wurtzite-derived Mg₂SbN₃ (space group Cmc2₁); DFT-r2SCAN; G 65 GPa; tensile modulus 165 GPa
Ti10Sn3Sb3 (space group P-62m); DFT-PBEsol; magnetization M 0.0 μB/atom
GaNi₇As₂ (space group I4/mmm); DFT-r2SCAN; compression modulus 181 GPa
VMnO₄ (space group Cmcm); r²SCAN+U; average volume per atom 12 Å³ per atom
BiSnLa(001) slab (space group P4/nmm); r²SCAN+rVV10; work function Φ 3.8 eV
NiTi₂Zr(011) slab (space group Cmcm), without spin polarization; DFT-r2SCAN; γ_surf 2.1 J/m²
Ni₇Hf₃(-111) slab (space group P-1), without spin polarization; DFT-r2SCAN; γ_surf 2.4 J/m²
Al₄CoFe₂ (space group I4/mmm); DFT-r2SCAN; average volume per atom 12 Å³ per atom